DFT results

According to r²SCAN+U, CuCr2(P2O7)2 (P21/c) has an electrons per atom (filled shells, O 2p) of 5.0 and a band centre from the valence band top (filled shells, O 2p) of -3.75 eV.
At the DFT-r2SCAN level, Ba2PrRuO6 (Fm-3m) shows a Curie Weiss temperature without 4f moments of -248 K.
According to DFT-r2SCAN, Hf2O (Pnnm) has a permittivity at 633 nm (ε1) of 5.7 and a permittivity at 633 nm (ε2) of 14.
At the DFT-r2SCAN level, BaPtV2O8 (P-3) shows an electrons per atom (filled shells, O 2p) of 4.8 and a band centre from the valence band top (filled shells, O 2p) of -2.75 eV.
At the DFT-r2SCAN level, CsCl-type TmIr shows a plasma frequency of 4.25 eV, a rms Fermi velocity of 5.91 ×10⁵ m/s, a resistivity times mean free path of 18.1 ×10⁻¹⁶ Ω m² and a spin polarisation of current of 6 %.
At the r²SCAN+rVV10 level, BiNb3Te3 (P63/m) shows a calculated band gap with spin-orbit coupling of 0.00 eV.
At the r²SCAN+rVV10 shifted to the HSE06 gap level, Cs3ScSb2 (Ibam) shows a calculated onset above band gap of 0.31 eV, an onset of direct absorption at 10 per μm of 2.17 eV, a direct absorption at 589 nm of 7.3 per μm and an efficiency of an ideal solar cell 0.5 μm thick by direct absorption of 22.7 %.
According to DFT-r2SCAN, MgAl2TiO6 (R3) has an energy above hull of 46 meV/atom, a cohesive energy of 6.29 eV/atom and a density of 3.98 g/cm³.
At the r²SCAN+U level, BaLaCrTiO6 (Pmma) shows a volume of 12.2 Å³ per atom.
At the DFT-r2SCAN level, Na2Mg2US6 (C2/m) shows a distance to the next valence band of 0.23 eV.
At the DFT-r2SCAN level, Sc6Pt5Ag (Immm) shows an interband ε2 (0.5 eV) of 73, an interband ε2 (0.75 eV) of 27, an interband ε2 (1 eV) of 15, an interband ε2 (1.25 eV) of 9.4, an interband ε2 (1.5 eV) of 8.4 and an interband ε2 (2 eV) of 5.5.
At the DFT-r2SCAN level, BaPd2GeAs (I4/mmm) shows a states at the Fermi level per eV per atom of its element (Ba 5d) of 0.32, a states at the Fermi level per eV per atom of its element (Pd 4d) of 0.24, a states at the Fermi level per eV per atom of its element (Ge 4s) of 0.062, a states at the Fermi level per eV per atom of its element (Ge 4p) of 0.54, a states at the Fermi level per eV per atom of its element (As 4s) of 0.019 and a states at the Fermi level per eV per atom of its element (As 4p) of 0.35.
According to DFT-r2SCAN, Na2Cu(CO3)(PO4) (P21/m) has a mean Bader basin volume (Na) of 8.2 Å³, a mean Bader basin volume (Cu) of 8.2 Å³, a mean Bader basin volume (C) of 3.3 Å³, a mean Bader basin volume (P) of 2.8 Å³ and a mean Bader basin volume (O) of 15.7 Å³.
At the DFT-r2SCAN level, Ba3Pt7Al2 (R-3m) shows an absorption of a small sphere in water (400 to 700 nm) of 20 μm²/μm³ and an absorption of a small sphere in water (700 to 1350 nm) of 5.3 μm²/μm³.
At the DFT-r2SCAN level, Ag4In2Al (Cm) shows a reflectance (450 nm) of 79 %, a reflectance (550 nm) of 77 %, a reflectance (633 nm) of 77 % and a reflectance (650 nm) of 77 %.
According to r²SCAN+rVV10, KInSe (Cmcm) has an electron mass (along c) of 0.045 m_e, an electron mass (along a) of 1.1 m_e and an electron mass (along b) of 1.5 m_e.
At the r²SCAN+rVV10 level, Y6GaTe5 (C2/m) shows a states at the Fermi level per eV per atom of its element (Y 4d) of 0.72, a states at the Fermi level per eV per atom of its element (Ga 4s) of 0.005, a states at the Fermi level per eV per atom of its element (Ga 4p) of 0.12, a states at the Fermi level per eV per atom of its element (Te 5s) of 0.004 and a states at the Fermi level per eV per atom of its element (Te 5p) of 0.070.
According to DFT-r2SCAN, TaRh2Pd (P4/mmm) has an elastic constant (C11) of 390 GPa, an elastic constant (C12) of 197 GPa, an elastic constant (C13) of 208 GPa, an elastic constant (C33) of 393 GPa, an elastic constant (C44) of 162 GPa and an elastic constant (C66) of 153 GPa.
According to DFT-HSE06, Rb4Cd3Br10 (I4/mmm) has a calculated band gap of 2.38 eV.
At the DFT-r2SCAN level, BaTi10S16 (P-1) shows a magnetic moment of 0.00 μB per atom.
At the r²SCAN+rVV10 level, Pu2OSeBr2 (Pmc21) shows a nearest neighbours (Pu–O) of 2.29 Å, a nearest neighbours (Pu–Br) of 2.85 Å and a nearest neighbours (Pu–Se) of 2.88 Å.
According to DFT-r2SCAN, LiSrPd (P4/nmm) has a mean Bader charge (Li) of 0.85 e, a mean Bader charge (Sr) of 1.23 e and a mean Bader charge (Pd) of -2.08 e.
At the DFT-r2SCAN level, the Mössbauer signal from 237Np nuclei in UNpGa (P-1) shows an isomer shift against NpAl2 (Np) of -12 mm/s.
At the r²SCAN+U level, RaCe2Mn2O7 (I4/mmm) shows a colour CIELAB (L*) of 36, a colour CIELAB (a*) of 3, a colour CIELAB (b*) of -3 and a colour CIELAB (C*) of 4.